Calculated properties

Formula, Symmetry, Case, Functional, Remark, Result
BHf2Te, R-3m, -, HSE06, -, density of electronic states g(E) within roughly 0.4 eV on either side of the Fermi level 0.318 states/eV per atom
Bi4O3STe2, C222, -, PBEsol+D3(BJ), -, density of electronic states g(E) within roughly 0.4 eV on either side of the Fermi level 0.133 states/eV per atom
Ta-Nb-Co compound TaNb3Co8, P3m1, -, r²SCAN, -, density of electronic states g(E) within roughly 0.4 eV on either side of the Fermi level 1.156 states/eV per atom; spin polarization near the Fermi level -18.76 %; largest single-site spin moment (m_max) 1.794 Bohr magnetons
SrCa2YPd, P2/m, "Au substituting for Pd, 1 in 6", r²SCAN+SOC, -, density of electronic states g(E) within roughly 0.4 eV on either side of the Fermi level 0.884 states/eV per atom
Ba4Cu3O6Se, Im-3m, "neutral Ar interstitial defect (Ar(i)), 28-atom cell", PBEsol, -, density of electronic states g(E) within roughly 0.4 eV on either side of the Fermi level 0.188 states/eV per atom
CaRh2Si2 (calcium rhodium silicide), I4/mmm, "Ga substitutional on Si (Ga(Si)), 1 in 10", optB88-vdW, -, density of electronic states g(E) within roughly 0.4 eV on either side of the Fermi level 0.347 states/eV per atom
Ba-Y-Ag-Bi compound Ba2YAg3Bi4, P-4m2, "neutral Bi monovacancy (V(Bi)) (site 1 of 3), 30-atom cell", HSE06, -, density of electronic states g(E) within roughly 0.4 eV on either side of the Fermi level 0.371 states/eV per atom
Ba2Nb5O9 (barium niobium oxide), P4/mmm, "K substitutional on Ba (K(Ba)), 1 in 4", r²SCAN, -, density of electronic states g(E) within roughly 0.4 eV on either side of the Fermi level 0.171 states/eV per atom
WMo3C4, Pmn21, "neutral Mo vacancy (site 3 of 3), 32-atom cell", rev-vdW-DF2, -, density of electronic states g(E) within roughly 0.4 eV on either side of the Fermi level 0.268 states/eV per atom
Nb-Mo compound Nb5Mo, P4/mmm, "Mn substitutional on Nb (Mn(Nb)) (site 1 of 3), 1 in 20", r²SCAN+rVV10, -, density of electronic states g(E) within roughly 0.4 eV on either side of the Fermi level 1.059 states/eV per atom
Hf-Mo-Ga compound Hf2MoGa5, I4/mmm, "neutral Ga monovacancy (V(Ga)) (next to 6 Ga, 4 Hf and 2 Mo), 32-atom cell", SOGGA11, -, density of electronic states g(E) within roughly 0.4 eV on either side of the Fermi level 0.492 states/eV per atom
La3SnSb2 (lanthanum tin antimonide), Immm, "neutral O interstitial defect (O(i)), 30-atom cell", SOGGA, -, density of electronic states g(E) within roughly 0.4 eV on either side of the Fermi level 0.588 states/eV per atom
CsCl-type AlPd, -, "Pt substitutional on Al (Pt(Al)), 3.7% Pt", PBEsol, -, density of electronic states g(E) within roughly 0.4 eV on either side of the Fermi level 0.330 states/eV per atom
Zr6IrSb2, P-62m, -, SCAN, -, density of electronic states g(E) within roughly 0.4 eV on either side of the Fermi level 0.776 states/eV per atom
NbSe2 (niobium selenide), P63/mmc, "Ru substitutional on Nb (Ru(Nb)) (site 2 of 2), 1 in 16", rVV10, -, density of electronic states g(E) within roughly 0.4 eV on either side of the Fermi level 0.538 states/eV per atom
D022 Al3V, -, "Zr substitutional on Al (Zr(Al)) (site 2 of 2), 3.7% Zr", HSE06, -, density of electronic states g(E) within roughly 0.4 eV on either side of the Fermi level 0.155 states/eV per atom
Zr-Zn-Sn compound Zr5Zn2Sn, Fmmm, "neutral Sn monovacancy (V(Sn)), 32-atom cell", r²SCAN, -, density of electronic states g(E) within roughly 0.4 eV on either side of the Fermi level 1.230 states/eV per atom
C3Si2Ta, Cm, "Sc substitutional on Ta (Sc(Ta)) (site 2 of 2), 1 in 6", optB88-vdW, -, density of electronic states g(E) within roughly 0.4 eV on either side of the Fermi level 0.221 states/eV per atom
Y4InSnC2, P-6m2, -, r²SCAN, -, density of electronic states g(E) within roughly 0.4 eV on either side of the Fermi level 0.459 states/eV per atom
Hf-Pd-In compound HfPd6In, P4/mmm, "neutral In monovacancy (V(In)), 32-atom cell", SOGGA, -, density of electronic states g(E) within roughly 0.4 eV on either side of the Fermi level 0.682 states/eV per atom
Sc-Zr compound Sc4Zr, C2/m, -, PBEsol, -, density of electronic states g(E) within roughly 0.4 eV on either side of the Fermi level 1.496 states/eV per atom
Zr3Pd2In, P4/mmm, "Ag substituting for In, 1 in 4", r²SCAN+SOC, -, density of electronic states g(E) within roughly 0.4 eV on either side of the Fermi level 0.930 states/eV per atom
Pt5Se9Te, P3m1, "neutral Se-on-Pt antisite (site 3 of 5), 60-atom cell", r²SCAN, -, density of electronic states g(E) within roughly 0.4 eV on either side of the Fermi level 0.234 states/eV per atom
Sc-In-Ga compound Sc5In4Ga, P4/mmm, "neutral In-on-Ga antisite defect (In(Ga)), 40-atom cell", r²SCAN+SOC, -, density of electronic states g(E) within roughly 0.4 eV on either side of the Fermi level 0.780 states/eV per atom
CaRh2Ge2, I4/mmm, "neutral Ge interstitial, 25-atom cell", AM05, -, density of electronic states g(E) within roughly 0.4 eV on either side of the Fermi level 0.426 states/eV per atom
Ir-Pd-In compound IrPd3In4, P4/mmm, "neutral Pd-on-In antisite defect (Pd(In)) (next to 6 In, 4 Ir and 4 Pd), 32-atom cell", r²SCAN+SOC, -, density of electronic states g(E) within roughly 0.4 eV on either side of the Fermi level 0.355 states/eV per atom
Pd8Zn2P (palladium zinc phosphide), P4/mmm, "Al substitutional on Zn (Al(Zn)), 1 in 8", vdW-DF3-opt1, -, density of electronic states g(E) within roughly 0.4 eV on either side of the Fermi level 0.676 states/eV per atom
SSe7TaW3, Cm, "Te substitutional on Se (Te(Se)) (site 4 of 7), 7.14% Te", rVV10, "doubtful: the cells may differ in a second way, such as a distortion that only some of them made, so their differences needn't come from the stated change", density of electronic states g(E) within roughly 0.4 eV on either side of the Fermi level 0.285 states/eV per atom
Ca3Ag2Zn2P4 (calcium silver zinc phosphide), P-3m1, -, BEEF-vdW, -, density of electronic states g(E) within roughly 0.4 eV on either side of the Fermi level 0.082 states/eV per atom
Zr-In-Al compound ZrIn2Al, I4/mmm, "Ga substitutional on Al (Ga(Al)), 1 in 9", vdW-DF, -, density of electronic states g(E) within roughly 0.4 eV on either side of the Fermi level 0.357 states/eV per atom
NiAlS2 (nickel aluminum sulfide), I-42d, "Pt substitutional on Ni (Pt(Ni)), 10% Pt", LDA, -, density of electronic states g(E) within roughly 0.4 eV on either side of the Fermi level 0.657 states/eV per atom; spin polarization near the Fermi level -42.26 %; total spin moment per cell 9.051 Bohr magnetons; largest single-site spin moment (m_max) 0.775 Bohr magnetons
KLiHgF6 (potassium lithium mercury fluoride), P312, "neutral K self-interstitial (K(i)), 27-atom cell", r²SCAN, "doubtful: the average over energy may be far from the value at the Fermi level itself, and can even change the other way", density of electronic states g(E) within roughly 0.4 eV on either side of the Fermi level 0.575 states/eV per atom